First-principles data

LuAuSe2 in No. 62
functional: r2SCAN+rVV10
crystallographic density Dx: 8.89 g/cm3
E_hull (compound itself excluded from the hull): 78 meV atom⁻¹
cohesive energy: 4.71 eV atom⁻¹

MnVO4 in P-1
functional: PBE
crystallographic density Dx: 4.59 g/cm3
E_hull (compound itself excluded from the hull): 41 meV atom⁻¹
cohesive energy: 5.65 eV atom⁻¹

Ca2FeRhO6 in No. 14
functional: r2SCAN+U
crystallographic density Dx: 4.94 g/cm3
E_hull (compound itself excluded from the hull): 7 meV atom⁻¹
DOS at EF: 0.26 per eV per atom

Ag3SbTe3 in No. 161
functional: r2SCAN+rVV10
crystallographic density Dx: 6.89 g/cm3
cohesive energy: 2.88 eV atom⁻¹

HoAlO3 perovskite
functional: HSE06
crystallographic density Dx: 7.94 g/cm3
E_hull (compound itself excluded from the hull): 3 meV atom⁻¹

LaTb3O6 in No. 146
functional: r2SCAN
crystallographic density Dx: 7.68 g/cm3

NpRh2Ge2 in No. 139
functional: PBE
crystallographic density Dx: 10.90 g/cm3
E_hull (compound itself excluded from the hull): -37 meV atom⁻¹
cohesive energy: 5.37 eV atom⁻¹
DOS at EF: 1.07 per eV per atom

Lu3YMg2Cd2 in P-4m2
functional: r2SCAN
crystallographic density Dx: 7.29 g/cm3
E_hull (compound itself excluded from the hull): 9 meV atom⁻¹
cohesive energy: 3.03 eV atom⁻¹
DOS at EF: 0.84 per eV per atom

La2CuPtO6 in No. 14
functional: r2SCAN
crystallographic density Dx: 8.33 g/cm3
E_hull (compound itself excluded from the hull): 8 meV atom⁻¹
cohesive energy: 5.71 eV atom⁻¹

LiMgNiH6 in No. 216
functional: r2SCAN
crystallographic density Dx: 2.54 g/cm3
cohesive energy: 2.64 eV atom⁻¹
DOS at EF: 0.19 per eV per atom

K2CuCd2O2(CO3)2 in No. 64
functional: r2SCAN
crystallographic density Dx: 4.71 g/cm3
E_hull (compound itself excluded from the hull): 51 meV atom⁻¹
cohesive energy: 4.53 eV atom⁻¹

KFeO2 in Ima2
functional: r2SCAN+U
crystallographic density Dx: 3.29 g/cm3
E_hull (compound itself excluded from the hull): 24 meV atom⁻¹

AcSCl in No. 62
functional: r2SCAN
crystallographic density Dx: 5.94 g/cm3
E_hull (compound itself excluded from the hull): 8 meV atom⁻¹
cohesive energy: 5.28 eV atom⁻¹

KAgTe in No. 187
functional: r2SCAN+rVV10
crystallographic density Dx: 4.83 g/cm3
cohesive energy: 2.92 eV atom⁻¹

YOs2Ga3 in No. 65
functional: r2SCAN
crystallographic density Dx: 11.02 g/cm3
E_hull (compound itself excluded from the hull): 173 meV atom⁻¹
cohesive energy: 5.09 eV atom⁻¹
DOS at EF: 0.52 per eV per atom

KTmS2 in No. 166
functional: HSE06
crystallographic density Dx: 4.49 g/cm3
E_hull (compound itself excluded from the hull): -199 meV atom⁻¹

ThFe2Be2 in No. 69
functional: r2SCAN
crystallographic density Dx: 8.15 g/cm3
cohesive energy: 4.46 eV atom⁻¹
DOS at EF: 0.661 per eV per atom

TiOsIrGa in No. 216
functional: r2SCAN
crystallographic density Dx: 14.68 g/cm3
cohesive energy: 6.42 eV atom⁻¹

HgVO3 in No. 2
functional: r2SCAN+rVV10
crystallographic density Dx: 7.09 g/cm3
E_hull (compound itself excluded from the hull): -22 meV atom⁻¹
cohesive energy: 4.76 eV atom⁻¹

Cs2AgAlC6 in Imm2
functional: r2SCAN
crystallographic density Dx: 2.92 g/cm3
E_hull (compound itself excluded from the hull): 401 meV atom⁻¹
cohesive energy: 5.04 eV atom⁻¹

Ni2Mn3F10 in No. 12
functional: r2SCAN+U
crystallographic density Dx: 4.34 g/cm3

D03-ordered Fe3Co
functional: r2SCAN
crystallographic density Dx: 8.22 g/cm3
E_hull (compound itself excluded from the hull): 17 meV atom⁻¹
cohesive energy: 4.79 eV atom⁻¹
DOS at EF: 0.32 per eV per atom

MnPdAs in No. 129
functional: r2SCAN
crystallographic density Dx: 8.03 g/cm3
cohesive energy: 3.82 eV atom⁻¹
DOS at EF: 0.286 per eV per atom

NaNi2TeO6 in No. 5
functional: r2SCAN+rVV10
crystallographic density Dx: 4.80 g/cm3
E_hull (compound itself excluded from the hull): 31 meV atom⁻¹
cohesive energy: 4.37 eV atom⁻¹